Computed values

At the SCAN+rVV10 level, tetragonal ordered ZnSn0.5Ge0.5As2 (I-4) (1 + 1 superlattice) (remark: doubtful: it includes the strain energy of another functional's geometry) shows an E_form of -0.17 eV/atom.